crystal; space group; case; functional; remark; binding energy of interstitial Cl to the vacancy (positive if they attract, without zero-point energy) [eV]; binding energy of interstitial Cl to the vacancy (positive if they attract, with zero-point energy from r2SCAN) [eV]
Mo3Si; Pm-3n; Cl trapped at a vacancy of Si, Cl next to 12 Mo; RPBE on rescaled r2SCAN geometries; not checked against measurements; 5.84; 5.89
Ni2Si; Pnma; Cl trapped at a vacancy of Ni, the lowest of the inequivalent Ni sites, Cl next to 8 Ni, one Si atom moved from its own site to a site of Ni; r2SCAN+rVV10 on rescaled r2SCAN geometries; "not checked against measurements; the small cell strains the interstitial, raising its energy; includes the vacancy's move to another kind of site"; 2.39; 2.40